ordered Mg₀.₅Zn₀.₅O (P4/mmm) by PBEsol on HSE06 bands with spin–orbit coupling (remark: doubtful) → orientation-averaged electron mobility at 300 K 318.4 cm²/Vs, μ_n (⊥ c, T = 300 K) 319.0 cm²/Vs, μ_n (∥ c, T = 300 K) 317.1 cm²/Vs